First-principles data

CF3 adsorbed on α-cristobalite SiO2(101) with 2.4 OSiMe3 and 2.4 OH per nm², coverage 0.61 per nm², intact; ωB97M-V//r²SCAN+rVV10 (remark: not checked against measurements; one of several forms of this termination; at best metastable, as a reacted form is lower in r2SCAN+rVV10); electronic adsorption energy ΔE<sub>ads</sub>, exothermic negative -0.29 eV
acetone adsorbed on diamond(100)-(2×1), with one H on each dimer atom, non-dissociative adsorption, θ = 0.99 nm⁻²; rev-vdW-DF2//r²SCAN+rVV10 (remark: not checked against measurements); electronic adsorption energy ΔE<sub>ads</sub>, exothermic negative -0.29 eV